Relaxed structures from a DFT study of a Ge dangling bond (backed by three Ge) near the interface of GeO2 on Ge(110)

They can include metastable forms and reference structures, such as a clean host or a free molecule. Learned potentials proposed many of the starting structures, and made any amorphous part.

A reaction's end (Ge127H5O71, net moment 1 μB), relaxed in r2SCAN:
203
Lattice="11.3532 0 0 0 12.0419 0 -0.2367 0.3268 27.2834" pbc="T T T"
Ge 2.766 2.104 0.692
Ge 8.475 6.157 0.743
Ge 2.603 6.18 0.767
Ge 2.654 10.075 0.798
Ge 8.477 10.173 0.822
Ge 1.322 0.129 0.85
Ge 7.097 0.152 0.895
Ge 7.24 4.027 0.884
Ge 1.323 4.076 0.88
Ge 8.64 2.001 0.961
Ge 1.161 8.151 1.026
Ge 7.094 8.173 1.048
Ge 4.246 2.122 2.704
Ge 4.22 6.113 2.719
Ge 5.586 0.069 2.821
Ge 5.701 4.11 2.818
Ge 9.874 6.115 2.824
Ge 4.161 10.105 2.808
Ge 0.002 0.065 2.928
Ge -0.01 4.137 2.936
Ge 9.831 10.168 2.881
Ge 9.996 2.1 2.957
Ge 5.622 8.12 2.982
Ge 11.224 8.153 3.049
Ge 7.017 0.096 4.833
Ge 2.825 2.111 4.764
Ge 2.838 6.112 4.803
Ge 1.427 0.082 4.898
Ge 8.46 2.099 4.867
Ge 1.416 4.121 4.901
Ge 7.04 4.109 4.873
Ge 8.461 6.109 4.855
Ge 1.395 8.107 4.939
Ge 2.813 10.11 4.865
Ge 8.438 10.146 4.897
Ge 7.045 8.119 4.966
Ge 5.626 0.101 6.848
Ge 4.208 2.105 6.813
Ge 4.229 6.115 6.849
Ge -0.036 0.094 6.875
Ge 9.895 2.099 6.863
Ge -0.035 4.11 6.885
Ge 5.638 4.106 6.877
Ge 9.89 6.109 6.873
Ge -0.042 8.111 6.916
Ge 4.23 10.116 6.868
Ge 9.896 10.124 6.874
Ge 5.646 8.114 6.971
Ge 2.776 2.101 8.823
Ge 7.075 12.134 8.827
Ge 8.491 2.101 8.868
Ge 1.371 4.12 8.895
Ge 7.07 4.103 8.873
Ge 2.801 6.115 8.858
Ge 8.495 6.108 8.912
Ge 1.371 8.104 8.91
Ge 2.786 10.118 8.855
Ge 8.481 10.116 8.884
Ge 1.367 12.128 8.885
Ge 7.069 8.102 8.974
Ge 4.215 2.092 10.808
Ge 5.627 4.099 10.849
Ge 4.244 10.105 10.823
Ge 5.633 12.126 10.796
Ge 9.914 2.126 10.867
Ge -0.035 4.131 10.913
Ge 4.212 6.096 10.879
Ge -0.021 8.114 10.931
Ge 9.9 10.1 10.879
Ge -0.053 12.125 10.896
Ge 9.866 6.12 10.97
Ge 5.641 8.1 10.992
Ge 7.157 12.132 12.7
Ge 2.789 2.066 12.802
Ge 8.464 2.132 12.831
Ge 1.368 4.073 12.926
Ge 6.944 4.098 12.905
Ge 2.801 6.092 12.896
Ge 1.466 8.141 12.899
Ge 2.921 10.145 12.855
Ge 8.487 10.078 12.873
Ge 1.419 12.079 12.855
Ge 8.38 6.107 12.985
Ge 6.985 8.141 13.093
Ge 5.871 0.259 14.711
Ge 9.864 1.948 14.827
Ge 4.192 2.025 14.799
Ge -0.028 8.074 14.835
Ge -0.057 12.007 14.807
Ge 11.203 4.006 14.888
Ge 5.448 4.13 14.902
Ge 9.913 6.082 14.916
Ge 9.891 10.036 14.858
Ge 4.375 10.368 14.86
Ge 4.136 6.226 14.969
Ge 5.508 8.236 15.189
O 7.038 0.359 16.098
O 3.068 1.619 16.128
O 6.765 3.941 16.094
H 9.005 10.021 16.104
O 3.113 10.677 16.063
O 2.994 6.215 16.339
O 0.858 4.065 16.362
O 0.803 8.143 16.413
O 0.763 11.933 16.387
O 9.081 6.364 16.481
Ge 8.47 1.236 16.697
Ge 2.459 12.139 16.749
O 6.1 8.102 16.878
H 6.343 11.407 17.2
Ge 2.031 7.305 17.302
O 5.615 10.851 17.552
O 11.157 1.915 17.775
Ge 6.909 3.698 17.818
O 9.228 12.065 17.768
Ge 0.258 3.576 17.929
O 8.006 2.365 17.965
Ge 9.145 5.813 18.135
O 2.943 8.558 18.093
Ge 6.096 9.308 18.178
O 10.246 4.515 18.447
O 7.557 5.157 18.519
O 2.754 12.249 18.456
O 5.407 3.208 18.566
O 1.294 6.338 18.557
Ge 10.437 0.711 18.834
O 7.73 9.261 18.804
O 1.544 3.612 19.092
O 9.495 7.107 19.264
O 0.162 11.501 19.398
O 3.833 5.311 19.451
Ge 2.092 5.18 19.61
O 5.106 9.083 19.6
Ge 3.393 8.886 19.751
Ge 1.843 11.709 19.842
Ge 4.793 3.962 20.017
Ge 8.268 8.115 20
O 9.93 1.642 20.209
O 2.48 10.203 20.433
O 6.922 7.107 20.464
O 3.188 7.622 20.925
O 3.656 3.104 21.007
O 6.193 4.344 20.979
O 1.942 0.846 21.121
O 1.517 5.434 21.231
O 7.535 0.705 21.299
O 8.779 8.998 21.427
O 4.683 0.533 21.591
Ge 6.688 5.87 21.647
Ge 9.008 1.565 21.665
Ge 3.334 1.608 21.836
Ge 1.999 6.927 21.985
O 8.679 3.2 22.1
O 0.598 7.952 22.154
O 6.244 10.404 22.152
Ge 6.223 12.155 22.285
O 5.303 6.415 22.584
O 8.087 5.711 22.695
Ge 7.673 9.538 22.687
O 9.986 0.959 22.974
O -0.01 10.544 23.069
O 2.886 1.884 23.502
Ge 8.628 4.238 23.484
O 2.675 6.477 23.534
Ge 0.251 8.909 23.565
O 8.494 10.72 23.648
O 7.163 8.223 23.69
Ge 10.045 11.476 23.786
O 6.374 0.782 23.898
Ge 5.694 7.335 24.004
O 10.205 4.497 24.194
O 4.564 3.903 24.361
O 10.161 8.296 24.377
O 4.423 8.408 24.569
O 7.442 3.741 24.678
O 1.576 8.761 24.729
Ge 3.068 3.081 24.766
O 1.743 4.231 24.816
Ge 2.055 7.078 25.042
H 3.978 12.314 24.992
O 0.188 2.085 25.175
Ge 0.069 3.841 25.264
Ge 5.949 4.468 25.255
O 6.121 6.205 25.258
Ge 5.451 12.213 25.276
O 0.48 6.388 25.532
O 5.972 10.542 25.521
O 10.336 11.617 25.495
H 8.07 8.768 25.58
Ge 10.449 7.438 25.883
H 8.383 9.285 26.017
Ge 4.773 9.369 26.009
O 3.243 2.295 26.327
Ge 10.81 1.023 26.383
O 9.114 6.481 26.447
O 3.106 6.775 26.404
O 3.394 10.274 26.582
O 5.956 1.002 26.725
O 9.33 1.906 26.775
O 5.73 4.085 26.935
O 11.116 4.209 26.96
O 10.902 8.57 27.145
O 5.474 8.327 27.197

A reaction's end (Ge127H5O71, net moment 1 μB), relaxed in r2SCAN:
203
Lattice="11.3532 0 0 0 12.0419 0 -0.2367 0.3268 27.2834" pbc="T T T"
Ge 2.767 2.103 0.691
Ge 8.477 6.156 0.743
Ge 1.324 0.128 0.849
Ge 2.603 6.179 0.765
Ge 2.655 10.073 0.797
Ge 8.479 10.172 0.82
Ge 7.098 0.151 0.893
Ge 7.24 4.026 0.883
Ge 1.324 4.075 0.878
Ge 8.641 2 0.96
Ge 1.162 8.149 1.024
Ge 7.096 8.172 1.045
Ge 4.247 2.121 2.703
Ge 4.221 6.113 2.717
Ge 5.587 0.068 2.819
Ge 5.702 4.109 2.816
Ge 9.876 6.114 2.823
Ge 4.162 10.104 2.806
Ge 0.003 0.064 2.927
Ge -0.008 4.136 2.934
Ge 9.832 10.167 2.88
Ge 9.997 2.099 2.955
Ge 5.624 8.12 2.98
Ge 11.225 8.152 3.048
Ge 7.018 0.095 4.832
Ge 2.826 2.111 4.762
Ge 2.839 6.112 4.801
Ge 1.428 0.082 4.896
Ge 8.462 2.098 4.866
Ge 1.417 4.12 4.9
Ge 7.041 4.109 4.872
Ge 8.463 6.108 4.854
Ge 1.397 8.107 4.938
Ge 2.814 10.11 4.864
Ge 8.439 10.146 4.895
Ge 7.046 8.118 4.964
Ge 5.628 0.101 6.846
Ge 4.209 2.105 6.812
Ge 4.23 6.115 6.848
Ge -0.034 0.094 6.874
Ge 9.897 2.099 6.861
Ge -0.034 4.11 6.883
Ge 5.639 4.105 6.876
Ge 9.892 6.109 6.872
Ge -0.04 8.111 6.915
Ge 4.232 10.116 6.866
Ge 9.898 10.124 6.873
Ge 5.648 8.114 6.97
Ge 2.778 2.101 8.822
Ge 7.077 12.134 8.826
Ge 8.493 2.101 8.866
Ge 1.373 4.12 8.893
Ge 7.072 4.103 8.872
Ge 2.803 6.114 8.857
Ge 8.496 6.108 8.91
Ge 1.373 8.104 8.908
Ge 2.788 10.118 8.854
Ge 8.483 10.116 8.882
Ge 1.368 12.128 8.884
Ge 7.071 8.102 8.973
Ge 4.217 2.092 10.806
Ge 5.629 4.098 10.847
Ge 4.245 10.105 10.821
Ge 5.635 12.126 10.795
Ge 9.916 2.126 10.866
Ge -0.034 4.131 10.911
Ge 4.214 6.096 10.877
Ge -0.019 8.114 10.93
Ge 9.902 10.1 10.878
Ge -0.052 12.125 10.894
Ge 9.867 6.12 10.968
Ge 5.643 8.1 10.991
Ge 7.159 12.132 12.699
Ge 2.791 2.066 12.8
Ge 8.466 2.132 12.829
Ge 1.369 4.073 12.925
Ge 6.947 4.097 12.903
Ge 2.803 6.092 12.895
Ge 1.468 8.141 12.898
Ge 2.922 10.145 12.853
Ge 8.489 10.077 12.871
Ge 1.421 12.079 12.854
Ge 8.382 6.106 12.983
Ge 6.988 8.14 13.092
Ge 5.873 0.259 14.71
Ge 9.866 1.947 14.826
Ge 4.194 2.025 14.797
Ge -0.025 8.074 14.833
Ge -0.055 12.007 14.806
Ge 11.205 4.005 14.887
Ge 5.451 4.13 14.901
Ge 9.915 6.082 14.915
Ge 9.893 10.036 14.857
Ge 4.376 10.367 14.858
Ge 4.138 6.225 14.968
Ge 5.51 8.236 15.188
O 7.04 0.358 16.097
O 3.071 1.619 16.127
O 6.768 3.939 16.093
H 9.008 10.021 16.103
O 3.115 10.676 16.061
O 2.996 6.215 16.338
O 0.861 4.064 16.36
O 0.804 8.142 16.412
O 0.765 11.934 16.385
O 9.083 6.366 16.48
Ge 8.472 1.236 16.696
Ge 2.462 12.139 16.748
O 6.103 8.103 16.876
H 6.344 11.407 17.2
Ge 2.033 7.305 17.301
O 5.616 10.85 17.554
O 11.158 1.914 17.775
Ge 6.911 3.698 17.817
O 9.23 12.064 17.767
Ge 0.26 3.575 17.927
O 8.007 2.364 17.965
Ge 9.147 5.812 18.134
O 2.943 8.558 18.092
Ge 6.098 9.307 18.177
O 10.247 4.514 18.443
O 7.558 5.157 18.516
O 2.757 12.249 18.455
O 5.407 3.208 18.563
O 1.296 6.337 18.555
Ge 10.439 0.71 18.833
O 7.732 9.26 18.803
O 1.546 3.611 19.091
O 9.497 7.106 19.263
O 3.834 5.311 19.45
O 0.164 11.5 19.395
Ge 2.093 5.18 19.608
O 5.108 9.08 19.599
Ge 3.395 8.885 19.75
Ge 1.845 11.708 19.84
Ge 4.794 3.962 20.015
Ge 8.27 8.114 19.999
O 9.932 1.639 20.209
O 2.483 10.204 20.432
O 6.925 7.106 20.464
O 3.188 7.622 20.925
O 3.657 3.104 21.006
O 6.196 4.343 20.976
O 1.943 0.846 21.118
O 1.517 5.434 21.23
O 7.536 0.702 21.297
O 8.78 8.998 21.426
O 4.684 0.533 21.589
Ge 6.69 5.868 21.645
Ge 9.009 1.562 21.664
Ge 3.335 1.608 21.834
Ge 1.999 6.926 21.983
O 8.679 3.198 22.098
O 0.596 7.949 22.153
O 6.244 10.403 22.15
Ge 6.224 12.154 22.282
O 5.303 6.411 22.581
O 8.088 5.709 22.693
Ge 7.672 9.537 22.685
O 9.984 0.957 22.975
O -0.012 10.542 23.067
O 2.887 1.882 23.5
Ge 8.629 4.235 23.483
O 2.675 6.476 23.533
Ge 0.25 8.907 23.564
O 8.492 10.718 23.648
O 7.162 8.219 23.684
Ge 10.044 11.474 23.786
O 6.374 0.781 23.895
Ge 5.693 7.332 24
O 10.206 4.494 24.192
O 4.565 3.901 24.36
O 10.16 8.294 24.377
O 4.423 8.407 24.567
O 7.444 3.74 24.677
O 1.575 8.761 24.727
Ge 3.069 3.079 24.764
O 1.744 4.229 24.814
Ge 2.055 7.078 25.04
H 3.979 12.314 24.991
O 0.189 2.082 25.174
Ge 0.07 3.839 25.262
Ge 5.95 4.467 25.253
O 6.121 6.204 25.255
Ge 5.452 12.212 25.274
O 0.481 6.387 25.531
O 5.972 10.541 25.518
O 10.335 11.614 25.495
H 8.063 8.753 25.581
Ge 10.45 7.436 25.882
H 8.374 9.276 26.012
Ge 4.775 9.367 26.007
O 3.245 2.294 26.326
Ge 10.811 1.021 26.382
O 9.116 6.478 26.446
O 3.106 6.776 26.402
O 3.395 10.272 26.58
O 5.957 1.001 26.723
O 9.331 1.904 26.774
O 5.73 4.085 26.934
O 11.117 4.207 26.959
O 10.901 8.569 27.144
O 5.477 8.325 27.194

A reaction's end (Ge127H5O71, net moment 1 μB), relaxed in r2SCAN:
203
Lattice="11.3532 0 0 0 12.0419 0 -0.2367 0.3268 27.2834" pbc="T T T"
O 5.704 8.19 0.12
Ge 7.527 8.167 0.089
Ge 2.787 2.102 0.704
Ge 8.525 6.063 0.731
Ge 1.306 0.156 0.842
Ge 2.604 6.18 0.784
Ge 2.598 10.087 0.797
Ge 7.083 0.122 0.933
Ge 7.235 3.98 0.901
Ge 1.345 4.068 0.89
Ge 8.521 10.208 0.875
Ge 8.646 1.96 0.951
Ge 1.142 8.133 1.036
Ge 4.245 2.12 2.723
Ge 4.236 6.121 2.704
Ge 5.572 0.073 2.831
Ge 5.697 4.103 2.827
Ge 9.872 6.104 2.833
Ge 4.135 10.115 2.785
Ge -0.004 0.063 2.928
Ge -0.008 4.131 2.933
Ge 5.605 8.148 2.861
Ge 9.83 10.159 2.929
Ge 9.994 2.097 2.951
Ge 11.216 8.143 3.06
Ge 7.007 0.094 4.841
Ge 2.817 2.112 4.771
Ge 2.845 6.115 4.8
Ge 8.447 6.114 4.848
Ge 1.422 0.083 4.895
Ge 8.453 2.097 4.861
Ge 1.415 4.123 4.901
Ge 7.036 4.109 4.878
Ge 1.396 8.104 4.941
Ge 7.019 8.123 4.886
Ge 2.811 10.109 4.861
Ge 8.426 10.143 4.908
Ge 4.201 2.107 6.818
Ge 4.228 6.119 6.847
Ge -0.044 0.093 6.872
Ge 5.619 0.104 6.852
Ge 9.89 2.101 6.856
Ge -0.044 4.116 6.88
Ge 5.633 4.106 6.879
Ge 9.879 6.113 6.867
Ge -0.047 8.111 6.916
Ge 5.646 8.116 6.934
Ge 4.228 10.116 6.861
Ge 9.886 10.122 6.876
Ge 2.767 2.103 8.825
Ge 7.07 12.136 8.829
Ge 8.487 2.103 8.863
Ge 1.364 4.124 8.891
Ge 7.066 4.106 8.873
Ge 2.797 6.117 8.857
Ge 8.489 6.113 8.909
Ge 1.365 8.106 8.911
Ge 2.782 10.118 8.851
Ge 8.476 10.117 8.885
Ge 1.36 12.128 8.881
Ge 7.061 8.105 8.956
Ge 4.208 2.094 10.809
Ge 5.621 4.1 10.848
Ge 4.238 10.106 10.819
Ge 5.627 12.128 10.797
Ge 9.911 2.128 10.862
Ge -0.042 4.136 10.911
Ge 4.208 6.1 10.877
Ge -0.027 8.116 10.933
Ge 9.893 10.101 10.88
Ge -0.058 12.125 10.895
Ge 9.858 6.123 10.97
Ge 5.637 8.103 10.982
Ge 7.152 12.134 12.702
Ge 2.783 2.07 12.804
Ge 8.46 2.135 12.824
Ge 1.362 4.078 12.924
Ge 6.938 4.099 12.903
Ge 2.796 6.097 12.897
Ge 1.461 8.144 12.901
Ge 2.918 10.145 12.854
Ge 8.482 10.079 12.875
Ge 1.417 12.08 12.855
Ge 8.369 6.111 12.984
Ge 6.975 8.145 13.092
Ge 5.864 0.262 14.712
Ge 9.863 1.949 14.816
Ge 4.186 2.029 14.802
Ge -0.032 8.073 14.838
Ge -0.059 12.007 14.806
Ge 11.194 4.012 14.882
Ge 5.442 4.136 14.902
Ge 9.902 6.086 14.916
Ge 9.887 10.037 14.86
Ge 4.369 10.37 14.861
Ge 4.131 6.23 14.972
Ge 5.504 8.241 15.199
O 7.024 0.369 16.104
O 3.065 1.623 16.134
O 6.762 3.967 16.094
H 9.002 10.026 16.107
O 3.104 10.681 16.062
O 2.994 6.213 16.346
O 0.848 4.087 16.357
O 0.788 8.126 16.422
O 0.756 11.939 16.389
O 9.084 6.37 16.488
Ge 8.467 1.241 16.683
Ge 2.453 12.143 16.752
O 6.096 8.114 16.89
H 6.331 11.415 17.213
Ge 2.027 7.3 17.308
O 5.602 10.86 17.565
O 11.151 1.932 17.76
Ge 6.919 3.712 17.814
O 9.226 12.075 17.758
O 8.025 2.386 17.944
Ge 0.258 3.592 17.925
Ge 9.151 5.828 18.146
O 2.934 8.56 18.093
Ge 6.082 9.317 18.194
O 10.263 4.541 18.468
O 7.564 5.166 18.527
O 2.745 12.247 18.46
O 5.428 3.204 18.572
O 1.308 6.336 18.576
Ge 10.428 0.734 18.823
O 7.713 9.279 18.829
O 1.56 3.605 19.073
O 9.489 7.13 19.27
O 0.144 11.529 19.41
O 3.853 5.307 19.452
Ge 2.113 5.165 19.609
O 5.087 9.088 19.612
Ge 3.373 8.887 19.755
Ge 1.83 11.715 19.846
Ge 4.814 3.959 20.022
Ge 8.264 8.132 20.018
O 9.899 1.686 20.176
O 2.449 10.199 20.431
O 6.922 7.117 20.481
O 3.162 7.624 20.93
O 3.675 3.094 21.002
O 6.208 4.347 20.99
O 1.947 0.848 21.128
O 1.554 5.388 21.241
O 7.537 0.708 21.31
O 8.785 9.009 21.447
O 4.689 0.519 21.599
Ge 9.016 1.568 21.653
Ge 6.7 5.873 21.659
Ge 3.346 1.603 21.836
Ge 2.002 6.891 21.994
O 8.689 3.188 22.138
O 0.552 7.838 22.195
O 6.266 10.409 22.178
Ge 6.229 12.158 22.299
O 5.316 6.404 22.608
O 8.105 5.715 22.697
Ge 7.691 9.545 22.721
O 10.034 0.908 22.899
O -0.039 10.448 23.01
O 2.911 1.877 23.505
Ge 8.661 4.255 23.498
O 2.724 6.479 23.535
Ge 0.208 8.836 23.578
O 7.168 8.215 23.693
O 8.522 10.691 23.725
Ge 10.085 11.451 23.748
O 6.381 0.773 23.916
Ge 5.703 7.333 24.021
O 10.249 4.541 24.17
O 4.61 3.878 24.361
O 10.127 8.242 24.429
O 4.423 8.376 24.629
O 7.488 3.772 24.71
O 1.55 8.731 24.731
Ge 3.107 3.069 24.77
O 1.803 4.239 24.812
Ge 2.099 7.071 25.042
H 3.976 12.324 25.005
O 0.181 2.136 25.122
Ge 0.117 3.894 25.248
Ge 5.975 4.468 25.27
O 6.114 6.214 25.294
Ge 5.448 12.203 25.289
O 10.505 11.641 25.42
O 0.534 6.33 25.507
O 5.927 10.517 25.515
Ge 10.475 7.327 25.889
H 7.662 8.502 25.891
Ge 4.722 9.368 26.06
Ge 10.842 1.067 26.338
O 3.256 2.283 26.334
O 3.126 6.806 26.431
O 9.232 6.264 26.462
O 3.319 10.259 26.568
O 5.963 0.969 26.744
O 9.313 1.856 26.75
O 5.729 4.071 26.942
O -0.197 4.17 26.96
H 9.318 10.8 27.067
O 10.869 8.464 27.165

A reaction's end (Ge127H5O71, net moment 1 μB), relaxed in HSE06:
203
Lattice="11.3532 0 0 0 12.0419 0 -0.2367 0.3268 27.2834" pbc="T T T"
Ge 2.761 2.105 0.701
Ge 2.602 6.179 0.772
Ge 8.486 6.159 0.764
Ge 2.656 10.076 0.812
Ge 1.319 0.128 0.852
Ge 7.094 0.155 0.918
Ge 7.25 4.028 0.893
Ge 1.32 4.077 0.885
Ge 8.463 10.169 0.854
Ge 8.643 1.999 0.987
Ge 1.168 8.153 1.041
Ge 7.089 8.162 1.06
Ge 4.241 2.125 2.712
Ge 4.215 6.113 2.725
Ge 5.581 0.074 2.836
Ge 5.698 4.113 2.817
Ge 9.876 6.117 2.841
Ge 4.16 10.108 2.818
Ge 0.004 0.064 2.933
Ge -0.011 4.138 2.942
Ge 9.835 10.167 2.898
Ge 9.999 2.099 2.977
Ge 5.617 8.12 2.992
Ge 11.225 8.153 3.06
Ge 7.015 0.098 4.842
Ge 2.822 2.114 4.768
Ge 2.837 6.113 4.807
Ge 1.427 0.084 4.902
Ge 8.457 2.101 4.878
Ge 1.414 4.123 4.907
Ge 7.035 4.111 4.875
Ge 8.456 6.11 4.863
Ge 1.397 8.108 4.948
Ge 2.811 10.112 4.872
Ge 8.435 10.147 4.905
Ge 7.042 8.12 4.973
Ge 4.205 2.107 6.814
Ge -0.039 0.096 6.875
Ge 5.623 0.103 6.852
Ge 9.893 2.101 6.868
Ge -0.039 4.112 6.887
Ge 5.634 4.107 6.878
Ge 4.227 6.117 6.851
Ge 9.887 6.11 6.876
Ge -0.045 8.112 6.918
Ge 4.23 10.118 6.872
Ge 9.894 10.126 6.878
Ge 5.644 8.115 6.975
Ge 2.773 2.103 8.822
Ge 7.073 12.136 8.827
Ge 8.487 2.104 8.869
Ge 1.37 4.122 8.894
Ge 7.067 4.106 8.871
Ge 2.8 6.116 8.858
Ge 8.492 6.11 8.91
Ge 1.369 8.105 8.908
Ge 2.782 10.119 8.854
Ge 8.477 10.118 8.883
Ge 1.365 12.13 8.881
Ge 7.067 8.104 8.975
Ge 4.214 2.094 10.803
Ge 5.624 4.101 10.845
Ge 4.241 10.105 10.819
Ge 5.629 12.126 10.791
Ge 9.912 2.13 10.863
Ge -0.037 4.134 10.91
Ge 4.21 6.098 10.877
Ge -0.025 8.114 10.925
Ge 9.899 10.1 10.874
Ge -0.061 12.128 10.883
Ge 9.863 6.122 10.965
Ge 5.639 8.102 10.991
Ge 7.16 12.13 12.687
Ge 2.786 2.067 12.792
Ge 8.46 2.134 12.822
Ge 2.907 10.148 12.843
Ge 1.413 12.084 12.836
Ge 1.366 4.073 12.922
Ge 6.943 4.099 12.899
Ge 2.796 6.095 12.891
Ge 1.458 8.141 12.891
Ge 8.492 10.079 12.869
Ge 8.377 6.107 12.975
Ge 6.988 8.145 13.085
Ge 5.873 0.257 14.695
Ge 9.856 1.941 14.818
Ge 4.198 2.027 14.781
Ge -0.034 8.066 14.827
Ge 4.362 10.375 14.839
Ge -0.051 12.012 14.791
Ge 11.199 3.998 14.88
Ge 5.441 4.136 14.889
Ge 9.906 6.074 14.905
Ge 9.898 10.038 14.854
Ge 4.135 6.233 14.96
Ge 5.508 8.249 15.166
O 7.038 0.344 16.077
O 3.107 1.619 16.126
O 6.726 3.949 16.102
H 9.014 10.028 16.103
O 3.137 10.693 16.07
O 3.012 6.231 16.337
O 0.839 4.048 16.358
O 0.801 8.111 16.394
O 0.79 11.967 16.352
O 9.077 6.331 16.466
Ge 8.462 1.218 16.686
Ge 2.476 12.153 16.742
O 6.116 8.155 16.843
H 6.336 11.423 17.197
Ge 2.025 7.293 17.297
O 5.625 10.882 17.595
O 11.128 1.915 17.775
Ge 6.895 3.687 17.814
O 9.227 12.059 17.755
O 7.985 2.353 17.933
Ge 0.246 3.567 17.925
Ge 9.139 5.801 18.122
O 2.904 8.553 18.098
Ge 6.099 9.324 18.168
O 2.738 0.225 18.449
O 10.249 4.52 18.435
O 7.562 5.135 18.505
O 1.3 6.315 18.541
O 5.409 3.204 18.585
Ge 10.429 0.699 18.824
O 7.725 9.258 18.798
O 1.521 3.607 19.094
O 9.485 7.108 19.23
O 0.168 11.509 19.387
O 3.812 5.283 19.466
Ge 2.076 5.168 19.611
O 5.096 9.05 19.565
Ge 3.387 8.88 19.74
Ge 1.845 11.712 19.834
Ge 4.785 3.949 20.029
Ge 8.271 8.111 19.981
O 9.904 1.609 20.197
O 6.943 7.089 20.442
O 2.498 10.213 20.407
O 3.162 7.626 20.915
O 3.667 3.077 21.017
O 6.174 4.356 20.988
O 1.949 0.833 21.122
O 1.498 5.446 21.223
O 7.515 0.744 21.331
O 8.771 8.985 21.409
O 4.675 0.519 21.628
Ge 6.688 5.877 21.637
Ge 9.009 1.569 21.663
Ge 3.33 1.593 21.85
Ge 1.987 6.93 21.982
O 8.729 3.21 22.091
O 6.27 10.409 22.139
O 0.6 7.962 22.169
Ge 6.221 12.151 22.299
O 5.324 6.45 22.576
O 8.085 5.708 22.678
Ge 7.687 9.537 22.674
O 9.99 0.946 22.954
O 0.01 10.55 23.105
O 2.898 1.882 23.513
Ge 8.638 4.246 23.467
O 2.658 6.481 23.529
Ge 0.263 8.912 23.581
O 8.518 10.714 23.62
O 7.173 8.241 23.692
Ge 10.054 11.482 23.787
O 6.362 0.748 23.918
Ge 5.716 7.342 24.005
O 10.197 4.496 24.208
O 4.56 3.907 24.385
O 10.183 8.3 24.397
O 7.435 3.739 24.63
O 4.446 8.399 24.585
O 1.587 8.749 24.732
Ge 3.069 3.081 24.771
O 1.736 4.215 24.804
Ge 2.055 7.07 25.043
H 3.974 12.309 25.031
O 0.169 2.088 25.182
Ge 5.963 4.465 25.245
O 6.137 6.196 25.237
Ge 0.069 3.839 25.26
Ge 5.45 12.201 25.303
O 0.484 6.394 25.54
O 10.311 11.637 25.495
H 8.086 8.805 25.583
O 5.959 10.535 25.555
Ge 10.463 7.446 25.9
H 8.4 9.303 26.042
Ge 4.77 9.355 26.026
O 3.231 2.314 26.338
Ge 10.804 1.026 26.387
O 3.092 6.767 26.409
O 9.131 6.504 26.481
O 3.391 10.249 26.602
O 5.96 0.985 26.747
O 9.342 1.904 26.816
O 5.773 4.087 26.924
O -0.218 4.21 26.953
O 5.475 8.322 27.211
O 10.928 8.575 27.151
